Calculated properties

Task: estimate the RPA@r2SCAN result for BaP3 in C2/m.
Answer: enthalpy of formation -0.81 eV/atom

Task: estimate the DFT-r2SCAN result for ScTi2N2 in Immm.
Answer: enthalpy of formation -1.73 eV/atom

Q: What does PET-OMat-S+D3(BJ) (machine-learned potential) give for ZrSe2I2 in P-1?
A: The enthalpy of formation is -1.08 eV/atom.

Q: What does DFT (LDA) give for Si4CSn2Ge in Cm?
A: The enthalpy of formation is 0.44 eV/atom.

Q: What does r2SCAN+D3(BJ) give for Mo3VS2Se6 in Pm?
A: The enthalpy of formation is -0.82 eV/atom.

Q: What does DFT-HSE06 give for Mn5Ge3 in Im-3m (remark: doubtful: it includes the strain energy of another functional's geometry)?
A: The enthalpy of formation is 0.59 eV/atom.

Task: estimate the vdW-DF2 result for normal spinel nickel aluminate.
Answer: enthalpy of formation -2.62 eV/atom
Measurements on it find a formation enthalpy of -459.25 kcal/mol (298 K).

Task: estimate the DFT-r2SCAN result for BaSrZrMnO6 in F-43m (remark: not the ground state).
Answer: enthalpy of formation -3.10 eV/atom